Simulation summary

Formula; Symmetry; Case; Functional; Calculated VBM–CBM gap [eV]; observed
Fr₂NbSeCl₅; I4mm, No. 107; -; PBEsol; 1.55; -
yttrium aluminum fluoride YAlF₆; Fm3̄m, No. 225; (001) in-plane biaxial strain of +3%, no out-of-plane cell relaxation; BLYP; 6.94; -
rubidium chromium sulfide RbCrS₂; R3m, No. 160; -; PBEsol+SOC; 1.07; -
Au-Sn compound AuSn₂; R3̄m, No. 166; -; SOGGA; 0.00; AuSn2 (Pbca): band gap = 0 eV (a metal, no gap)
molybdenum bromide MoBr₃; C2/m, No. 12; -; r2SCAN; 2.25; -
zinc-blende SiGe; F-43m; +2.4% shear strain between [001] and [110]; r2SCANh; 1.07; Si0.5Ge0.5 (alloy, amorphous): optical gap = 1.43 eV (film, hydrogenated a-Si,Ge:H, about 50 at.% Ge, magnetron sputtered, Tauc plot)
yttrium indium oxide Y₃InO; Pm3̄m, No. 221; constrained to the Y₃AlO lattice; HSE06; 0.00; -
barium cobalt germanide BaCo₂Ge₂; I4/mmm, No. 139; constrained to the CaCo₂Ge₂ lattice; PBEsol; 0.00; -